Calculated properties

According to transition-state theory on rev-vdW-DF2//r2SCAN+rVV10 (no better than guessing on published processes), the initial uptake of Mo(CO)6 after the inhibitor acetylacetone (enol) (100 Pa; a layer with a one-molecule gap in each cell wherever it stays) on clean (110) surface of molybdenum in comparison with amorphous SiO₂ bearing 4.1 OH per square nanometer (precursor at 10 Pa) (remark: this method missed its lab check on sticking probabilities; first steps on ideal surfaces, not a film's selectivity; one patch of a glass that a learned potential made; the slab has a lower form; this approach missed its lab check on selectivity; uptake on Mo(110) is rough) has a log10 of the uptake rate on Mo(110) over that on SiO2 (150 °C) of 10.7, a log10 of the uptake rate on Mo(110) over that on SiO2 (250 °C) of 8.2 and a log10 of the uptake rate on Mo(110) over that on SiO2 (350 °C) of 6.4.